Simulation summary

According to r2SCAN+rVV10, Pd substituting for Ni in Ti2Ni in Fd-3m (1 in 8) has a density of states within about 0.4 eV of the Fermi energy of 1.200 states/eV per atom.
According to r2SCAN meta-GGA, a neutral missing Hf atom (VHf) in HfPd2Pt in P4/mmm (32-atom host supercell) has a density of states within about 0.4 eV of the Fermi energy of 0.467 states/eV per atom.
At the HSE06 hybrid DFT level, a neutral missing O atom (VO) (next to 2 Cr) in Ba3Cr2O9Zr in P-3m1 (30-atom host supercell) shows a density of states within about 0.4 eV of the Fermi energy of 0.080 states/eV per atom, a near-EF spin polarization of 100 %, a M_tot per cell of 10 Bohr magnetons and a maximum local spin moment of 2.235 Bohr magnetons.
According to GGA-PBEsol, Zr2Ga in I4/mcm has a density of states within about 0.4 eV of the Fermi energy of 1.062 states/eV per atom, a G_Hill of 56.19 GPa, a modulus of elasticity (Hill average) of 144.9 GPa, a second-order elastic constant C11 of 163.6 GPa, a second-order elastic constant C12 of 89.45 GPa and a second-order elastic constant C13 of 89.19 GPa.
At the r2SCAN+SOC level, an In-for-Zn substitution (InZn) in Cu2ZnZr2 in P4/mbm (site fraction 1/6) shows a density of states within about 0.4 eV of the Fermi energy of 0.789 states/eV per atom.
According to HSE12s, a Ge-for-Si substitution (GeSi) (next to 3 Ni and 6 Ti) in NiSiTi in P-62m (site fraction 1/9) has a density of states within about 0.4 eV of the Fermi energy of 0.381 states/eV per atom.
According to GGA-PBEsol, Al2CoFe in I41/amd has a density of states within about 0.4 eV of the Fermi energy of 0.768 states/eV per atom, a near-EF spin polarization of -37.80 % and a maximum local spin moment of 0.540 Bohr magnetons.
According to GGA-PBEsol, BCuPd3Sr in P6/mmm has a density of states within about 0.4 eV of the Fermi energy of 0.283 states/eV per atom.
According to GFN1-xTB (tight binding), a neutral missing Si atom (VSi) (site 5 of 5) in CSi4 in Imm2 (30-atom host supercell) has a density of states within about 0.4 eV of the Fermi energy of 0.153 states/eV per atom.
According to vdW-DF3-opt1, an Au-for-Cu substitution (AuCu) in CuP2Zr in P4/nmm (site fraction 1/8) has a density of states within about 0.4 eV of the Fermi energy of 0.299 states/eV per atom.
According to GGA-PBEsol, a neutral missing Cr atom (VCr) in CrMnNb2 in P4/mmm (32-atom host supercell) has a density of states within about 0.4 eV of the Fermi energy of 0.809 states/eV per atom.
According to r2SCAN meta-GGA, Pt4Cu2Al9 in P3m1 has a density of states within about 0.4 eV of the Fermi energy of 0.185 states/eV per atom.
At the TM level, TiCoSi in P-62m shows a density of states within about 0.4 eV of the Fermi energy of 0.679 states/eV per atom.
According to HSE06 hybrid DFT, NSr3Zn in R-3m has a density of states within about 0.4 eV of the Fermi energy of 0.571 states/eV per atom.
At the r2SCAN meta-GGA level, an In-for-Al substitution (InAl) in Al3CoSc3Sn2 in P31m (site fraction 1/9) shows a density of states within about 0.4 eV of the Fermi energy of 0.421 states/eV per atom.
At the SOGGA level, a Zr-for-Hf substitution (ZrHf) in Hf2N3Sc in P-3m1 (site fraction 1/8) shows a density of states within about 0.4 eV of the Fermi energy of 0.269 states/eV per atom.